Calculated properties

Ir on Ti's site in rutile TiO2 (space group P42/mnm) (charge +2, spin 3/2, about D2h symmetry, nucleus: Ti with 6 O at 1.86 to 2.06 Å, 3.06 Å from the atom with the most spin, mean of 2 alike) was studied in PBEsol on HSE06 geometries (remark: not checked against measurements), where its ⁴⁷Ti QCC equals 9.07 MHz.